DFT results

ZrSe3 in P21/m / r2SCAN and r2SCAN+rVV10 / highest polar longitudinal frequency: 306 cm-1
LaInPO in R-3m, #166 / r²SCAN / highest polar longitudinal frequency: 521 cm-1
NaFeAs in P4/nmm, #129 / r2SCAN and PBEsol+U / highest polar longitudinal frequency: 258 cm-1
Co2P2O7 in P-1, #2 / PBEsol+U / highest polar longitudinal frequency: 1201 cm-1